Computed values

[hybrid DFT (HSE06)] B1 Cr1 W1 (Immm) (remark: doubtful: it includes the strain energy of another functional's geometry): formation enthalpy = 0.02 eV/atom
[r2SCAN+D3(BJ)-ATM+SOC] YClBr2 (C2/m) (remark: doubtful: it includes the strain energy of another functional's geometry): formation enthalpy = -2.46 eV/atom
[DFT (r2SCAN)] Ga1 Ir1 O4 (I4₁md): formation enthalpy = -1.35 eV/atom
[SevenNet-l3i5 (machine-learned potential)] O4 Sn1 Sr2 (P4₂/ncm): formation enthalpy = -2.39 eV/atom
[PET-OMat-S (machine-learned potential)] Mg2 Pt1 Sn1 (P6₃/mmc): formation enthalpy = -0.55 eV/atom
[r2SCAN+SOC] Nb2 Si1 (I4/mcm): formation enthalpy = -0.64 eV/atom
[hybrid DFT (HSE06)] Hf6 Ti2 Zr1 (P6/mmm) (remark: doubtful: it includes the strain energy of another functional's geometry): formation enthalpy = 0.08 eV/atom
[r2SCAN+D3(BJ)+SOC] HgZn4Te5 (I-4m2) (remark: doubtful: it includes the strain energy of another functional's geometry): formation enthalpy = -0.44 eV/atom
[DFT (r2SCAN)] Ba1 Mg2 O7 Ti2 (Cmm2): formation enthalpy = -3.22 eV/atom
[PET-OMat-S (machine-learned potential)] BaAu2SnSeS3 (P1): formation enthalpy = -0.75 eV/atom
[DFT (PBEsol)] Sr2Au2Bi (Cmmm): formation enthalpy = -0.79 eV/atom
[hybrid DFT (HSE06)] B1 Zr2 (R3m) (remark: doubtful: it includes the strain energy of another functional's geometry): formation enthalpy = -0.52 eV/atom
[PET-OMAD-S (machine-learned potential)] Hf2Zr3Al (Amm2): formation enthalpy = -0.15 eV/atom
[DFT (r2SCAN)] Ta6C5 (C2/m): formation enthalpy = -0.76 eV/atom
[WC] RbAuTe (P63/mmc) (remark: doubtful: it includes the strain energy of another functional's geometry): formation enthalpy = -0.64 eV/atom
[MACE-MPA-0 (machine-learned potential)] Au1 Cu1 Ni2 (I4̄m2): formation enthalpy = 0.07 eV/atom
[r2SCAN+rVV10] InNbO4 (C2/m) (remark: doubtful: it includes the strain energy of another functional's geometry): formation enthalpy = -2.50 eV/atom
[DFT (PBEsol)] La2 Pt1 Si2 (C2/m): formation enthalpy = -0.99 eV/atom
[PET-OMat-S (machine-learned potential)] Nb1 Ni1 P2 (P6₃/mmc): formation enthalpy = -0.72 eV/atom
[PET-OMat-S (machine-learned potential)] ScPdGa (P-62m): formation enthalpy = -0.87 eV/atom
[hybrid DFT (HSE06)] Pb2SSe (Fmmm) (remark: doubtful: it includes the strain energy of another functional's geometry): formation enthalpy = -0.58 eV/atom
[PET-OMat-S (machine-learned potential)] Co3Al4 (R-3m): formation enthalpy = -0.49 eV/atom
[DFT (r2SCAN)] Au2 Cu2 In5 Sn3 (Fmm2): formation enthalpy = -0.12 eV/atom
[vdW-DF] NaHf2ZrO6 (Cm) (remark: doubtful: it includes the strain energy of another functional's geometry): formation enthalpy = -3.25 eV/atom
[r2SCAN+D3(BJ)-ATM] Hf1 S4 Se6 Ti4 (P3m1): formation enthalpy = -1.45 eV/atom
[DFT (r2SCAN)] Mo2 O3 (R3̄c): formation enthalpy = -1.87 eV/atom
[r2SCAN+D3(BJ)] Hf1 Se1 Ta1 (P4/nmm): formation enthalpy = -0.87 eV/atom
[rev-vdW-DF2] Ni2In-type Zr₂Al: formation enthalpy = -0.38 eV/atom
[BEEF-vdW] Ag2 Ga2 La3 Ni1 Sn1 (Amm2): formation enthalpy = -0.49 eV/atom
[hybrid DFT (HSE06)] Al4 Ca1 O10 Sr3 (P1): formation enthalpy = -3.09 eV/atom
[DFT (r2SCAN)] Ta2RuFe3 (P63/mmc): formation enthalpy = -0.10 eV/atom
[DFT (LDA)] V2Se (P4/nmm) (remark: doubtful: it includes the strain energy of another functional's geometry): formation enthalpy = -0.48 eV/atom